Simulation summary

corundum (Al2O3), point defect Pb(Al), q = +1 by r²SCAN (remark: such values missed their lab check, which had only other elements) → Al 2p core-electron binding energy shift ΔCEBE referenced to defect-free bulk (initial-state model, mean of 4 atoms at a distance of 2.9 Å from the defect centre) 0.52 eV, Al 2p core-electron binding energy shift ΔCEBE referenced to defect-free bulk (initial-state model, mean of 2 atoms at a distance of 3.2 Å from the defect centre) 0.37 eV